{"compound": "(100) tetragonal TiTaCu surface", "space_group": "P4/nmm", "system": "6.4 Å film", "method": "DFT (PBEsol)", "work function Φ [eV]": 3.7}
{"compound": "IrZn8", "system": "(100) film, about 8 Å thick ({110} on the underlying cubic axes), with Ag for the outermost Zn", "method": "HISS+SOC", "work function Φ [eV]": 4.2}
{"compound": "MgTi2Mo", "system": "(110) film, about 9 Å thick (on the ordered crystal's own axes)", "method": "DFT (r2SCAN)", "work function Φ [eV]": 4.3}
{"compound": "Ca3MgIn", "space_group": "Cmcm", "system": "(001) surface, 10.9 Å film", "method": "hybrid DFT (HSE06)", "work function Φ [eV]": 3.1}
{"compound": "(100) tetragonal NbNiAl2 surface", "space_group": "I-4m2", "system": "7.5 Å film", "method": "DFT (r2SCAN)", "work function Φ [eV]": 4.0}
{"compound": "(001) monoclinic Pt7Ag5 surface", "space_group": "C2/m", "system": "13.7 Å film", "method": "DFT (LDA)", "work function Φ [eV]": 5.8}
{"compound": "(110) tetragonal HfZrBi surface", "space_group": "I4mm", "system": "7.9 Å film", "method": "r2SCAN+SOC", "work function Φ [eV]": 3.7}
{"compound": "(101) tetragonal HfTa4Nb5 surface", "space_group": "P4/mmm", "system": "12.9 Å film", "method": "vdW-DF3-opt1", "work function Φ [eV]": 4.0}
{"compound": "Cr2Rh5", "system": "(001) film, about 10 Å thick ({11-23} on the underlying hexagonal axes), with Au for the outermost Rh", "method": "rev-vdW-DF2", "remark": "doubtful", "work function Φ [eV]": 4.9}
{"compound": "Zr2TiIr2In3", "space_group": "Amm2", "system": "(010) surface, 6.4 Å film", "method": "hybrid DFT (HSE06)", "work function Φ [eV]": 4.1}
{"compound": "BaSr2Zn", "system": "(110) film, about 8 Å thick (on the ordered crystal's own axes), with La for the outermost Ba", "method": "DFT (r2SCAN)", "work function Φ [eV]": 2.7}
{"compound": "(110) orthorhombic Mg4La2AuAg surface", "space_group": "Amm2", "system": "4.0 Å film", "method": "DFT (PBEsol)", "work function Φ [eV]": 2.7}
{"compound": "(100) tetragonal In3BiTe4 surface", "space_group": "I4/mmm", "system": "15.6 Å film", "method": "HISS", "work function Φ [eV]": 4.4}
{"compound": "(110) tetragonal In2GeSTe2 surface", "space_group": "I4mm", "system": "8.9 Å film", "method": "SG4", "remark": "doubtful: the cell's symmetry or starting geometry may have kept it from a lower structure", "work function Φ [eV]": 4.2}
{"compound": "Pd2NiSn4", "space_group": "R-3m", "system": "(10-11) surface, 10.8 Å film", "method": "TM", "work function Φ [eV]": 4.4}
{"compound": "(100) tetragonal Hf2CoGe2 surface", "space_group": "P4/mbm", "system": "9.3 Å film", "method": "DFT (r2SCAN)", "work function Φ [eV]": 3.9}
{"compound": "(11-20) trigonal ordered NaNbSe1.5S0.5 surface", "space_group": "P3m1", "system": "7.0 Å film", "method": "WC", "work function Φ [eV]": 3.6}
{"compound": "(101) tetragonal Zr4CoGa surface", "space_group": "P4/mcc", "system": "4.1 Å film", "method": "hybrid DFT (HSE06)", "work function Φ [eV]": 3.6}
{"compound": "BaPt2In", "space_group": "P63/mmc", "system": "(11-20) surface, 11.6 Å film", "method": "optB88-vdW", "work function Φ [eV]": 3.0}
{"compound": "(001) tetragonal AgAl6 surface", "space_group": "I4/mmm", "system": "13.7 Å film", "method": "r2SCAN+D4", "work function Φ [eV]": 4.4}
{"compound": "RhPt2", "space_group": "I41/amd", "system": "(001) surface, 5.8 Å film", "method": "HISS", "work function Φ [eV]": 5.5}
{"compound": "(11-20) hexagonal ordered MnAs0.5Sb0.5 surface", "space_group": "P-6m2", "system": "5.6 Å film", "method": "DFT (PBEsol)", "work function Φ [eV]": 4.5}
{"compound": "(110) tetragonal Zr5C2N3 surface", "space_group": "I4/mmm", "system": "4.6 Å film", "method": "r2SCAN+rVV10", "work function Φ [eV]": 2.6}
{"compound": "(100) tetragonal MgZrRh surface", "space_group": "P4/nmm", "system": "16.2 Å film", "method": "hybrid DFT (HSE06)", "work function Φ [eV]": 3.9}